Task: estimate the r2SCAN meta-GGA result for Sr2Co2CuO5 (space group Amm2, no. 38).
Answer: magnetic moment per atom 0.48 μB per atom

Task: estimate the DFT (PBEsol) result for NbCo7 (space group Fm-3m, no. 225).
Answer: magnetic moment per atom 1.04 μB per atom